Sn3SeTe2 [I4/mmm], at 3 GPa
functional: AM05
theoretical bandgap: 0.00 eV